Calculated properties

When NbP [P6₃/mmc] is calculated with GGA-PBE, the atomic volume is 16 A^3/atom.
When Zr₂NCl [P6̄m2] (biaxially strained by -1.2% in the (0001) plane) is calculated with MS2, the density of states N(E) averaged over approximately E_F ± 0.2 eV is 0.336 states/eV per atom and the average v_F is 4.341 10⁵ m/s.